First-principles data

## amorphous SiO2 with 4.1 OH per 100 Å² of surface, reaction O-H* + PCl3 → O-PCl2* + HCl, 1.45 nm² supercell, gas pressure 10 Pa
transition-state theory on rev-vdW-DF2//r²SCAN+rVV10 results
remark: this method missed its lab check on sticking probabilities; one patch of a glass that a learned potential made; the slab has a lower form
Arrhenius activation energy for reaction from the adsorbed state (250 °C): 1.30 eV
log10 of the rate constant from the adsorbed state in s⁻¹ at 250 °C: -0.3
common logarithm of the rate coefficient for the reverse process (per second) at 250 °C: 1.3
log10 of the reaction probability at 250 °C: -11.7